low-density amorphous structure of InGaZnO4 at 5.53 grams per cubic centimetre, Zn atom (bonded to 4 O; 2.83 Å from the defect) at interstitial H (charge +1; as a hydroxyl; nearest metals In at 2.5 Å, Zn at 2.6 Å, Zn at 2.8 Å, Ga at 2.9 Å and Zn at 3.2 Å)
functional: r2SCAN
remark: not checked against measurements; a learned potential made the glass; without the cell's charged background, about 0.2 eV higher per unit of positive charge; with the core hole its sign may differ
Zn 1s binding energy shift in the initial-state approximation, relative to the Zn mean in the pristine film: 0.12 eV
initial-state Zn 1s core-level binding energy shift relative to the same atom in the defect-free structure: 0.11 eV